c-indium(III) oxide, N substituting for O neighboring Ga substituting for In, charge +2, spin 1/2, on the In site with 6 O at a mean 2.19 Å, about C1 symmetry, nucleus: In with 6 O at 2.10 to 2.26 Å, 3.15 Å from the atom with the most spin
functional: r2SCAN on HSE06 geometries
CQ(¹¹⁵In): 184 MHz
integrated spin magnetization in the atom's Voronoi volume: 0.006 electrons